First-principles data

Within r2SCAN, Sr3Au2In7 [R-3m] is found to have a mean Bader basin volume (Sr) of 21.7 Å³, a mean Bader basin volume (Au) of 27.2 Å³ and a mean Bader basin volume (In) of 28.7 Å³. Within r2SCAN+rVV10, Eu3Ge2As4 [P21/c] is found to have an electrons per atom (filled shells, As 4s) of 1.5, a band centre from the Fermi level (filled shells, As 4s) of -10.99 eV, an electrons per atom (filled shells, As 4p) of 3.7 and a band centre from the Fermi level (filled shells, As 4p) of -2.88 eV. Within r2SCAN, CdC2O4 [P21/c] is found to have a mean Bader basin volume (Cd) of 15.3 Å³, a mean Bader basin volume (C) of 4.1 Å³ and a mean Bader basin volume (O) of 14.8 Å³. Ag3AmSe3 [R-3] was studied in r2SCAN, where its net magnetic moment equals 0.86 μB per atom. Within r2SCAN, C10H4Br2N4S4 [P2_1/c] is found to have a r2SCAN gap without the coupling of 1.40 eV. Within r2SCAN+rVV10, CsYCd2Br8 [C2/m] is found to have a nearest neighbours (Cd–Br) of 2.51 Å, a nearest neighbours (Y–Br) of 2.78 Å and a nearest neighbours (Cs–Br) of 3.65 Å. ordered CuIn0.5Al0.5Se1.5S0.5 [P1] was studied in r2SCAN shifted to the HSE06 gap, where its refractive index at 589 nm (at 21° from c) equals 2.93, its refractive index at 589 nm (at 31° from a) equals 2.95 and its refractive index at 589 nm (at 34° from b) equals 2.97. Within r2SCAN, Pd5Pt6Zn [Immm] is found to have a permittivity at 633 nm (ε1) of -20 and a permittivity at 633 nm (ε2) of 21. Within r2SCAN+rVV10, Rb5GaBr6 [C2/m] is found to have an electron mass (along a) of 0.93 m_e, an electron mass (along b) of 0.96 m_e and an electron mass (normal to the ab plane) of 3.0 m_e. Mn2VO5 [C2/c] was studied in HSE06, where its calculated least direct gap equals 1.96 eV. Within r2SCAN, TaNiGe [P4/nmm] is found to have a reflectance (450 nm) of 51 %, a reflectance (550 nm) of 49 %, a reflectance (633 nm) of 50 % and a reflectance (650 nm) of 51 %. FeCuAl2 [P4/mmm] was studied in r2SCAN, where its reflectance (450 nm) equals 48 %, its reflectance (550 nm) equals 47 %, its reflectance (633 nm) equals 58 % and its reflectance (650 nm) equals 59 %.